Simulation summary

Zn5Se3Te2(11-20) surface (R3m), thickness t = 8.2 Å
functional: HSEsol
EA: 3.47 eV

MnTl2SiSe4(100) surface (I-42m), thickness t = 7.9 Å
functional: r2SCAN meta-GGA
remark: not the ground state
EA: 4.86 eV